## SnGe2Se3 in P3m1, trigonal
PBEsol results
wavenumber of the lowest-lying optical phonon at the Brillouin zone centre (negative if imaginary): 49.13 1/cm

## Al3Ga2In2P7 in I-4m2, tetragonal
SevenNet-l3i5 (machine-learned potential) results
wavenumber of the lowest-lying optical phonon at the Brillouin zone centre (negative if imaginary): 53.71 1/cm

## Na2TaNbO6 in R3
PBE results
wavenumber of the lowest-lying optical phonon at the Brillouin zone centre (negative if imaginary): 133.5 1/cm

## In5P2As3 in Imm2, orthorhombic, biaxially strained by +1% in the (010) plane
PET-MAD-S 1.6 (machine-learned potential) results
wavenumber of the lowest-lying optical phonon at the Brillouin zone centre (negative if imaginary): 45.85 1/cm

## nickeline (NiAs), biaxially strained by -3% in the (0001) plane
MACE-MPA-0 (machine-learned potential) results
wavenumber of the lowest-lying optical phonon at the Brillouin zone centre (negative if imaginary): 112.7 1/cm

## Zn3CdO4 in C2/m, monoclinic, in the unit cell of MgZn3O4
SevenNet-l3i5 (machine-learned potential) results
wavenumber of the lowest-lying optical phonon at the Brillouin zone centre (negative if imaginary): 107.4 1/cm

## WIr2TaO8 in Cmm2, orthorhombic
PET-OMAD-S (machine-learned potential) results
remark: doubtful: it relaxed to a cell whose proportions differ from the given one's by over 8%
wavenumber of the lowest-lying optical phonon at the Brillouin zone centre (negative if imaginary): 132.3 1/cm

## Ir4GeSi3 in R3, rhombohedral
MACE-MPA-0 (machine-learned potential) results
wavenumber of the lowest-lying optical phonon at the Brillouin zone centre (negative if imaginary): 94.61 1/cm